Task: estimate the DFT-HSE06 result for the strontium magnesium tantalum oxide Sr3MgTa2O9 (No. 14).
Answer: theoretical band gap 5.24 eV

Task: estimate the DFT-HSE06 result for the bismuth ruthenium oxide BiRuO5 (No. 1).
Answer: theoretical band gap 1.13 eV

Task: estimate the DFT-HSE06 result for KTiO(OH)3 (No. 198).
Answer: theoretical band gap 6.42 eV

In experiments on SiC (R3m), the band gap is 3.02 eV (15R, 0 K, indirect).
Q: What does an optimally tuned hybrid give for 15R-SiC?
A: The theoretical band gap is 3.62 eV.